{"formula": "C7H6ClNO2", "sg": "P-1", "case": "at 1.5 GPa", "xc": "DD-r²SCANH", "calculated band gap [eV]": 6.09}
{"formula": "Al7PN2Sb4", "sg": "R3m, No. 160", "xc": "PET-OMAD-S (machine-learned potential)", "volume [Å³ per atom]": 21.8}
{"formula": "As8S9", "sg": "R-3m", "xc": "rev-vdW-DF2", "formation energy [eV per atom]": -0.18}
{"formula": "Ir2Ni4Sn2C", "sg": "P4/mmm, No. 123", "xc": "MACE-MPA-0 (machine-learned potential)", "bulk modulus [GPa]": 187}